First-principles data

Task: estimate the HSE06 ΔSCF on r2SCAN+rVV10 geometries result for a surface Al atom (bonded to 3 O and H; 0.3 Å above the adsorbate-free surface's top heavy atom) beside intact adsorbed BH3 on clean (0001)-oriented α-Al2O3 surface (surface coverage 0.73 nm⁻²) (remark: its lab check passed, but had no case like this).
Answer: Al 2p3/2 CLS relative to the substrate component 0.33 eV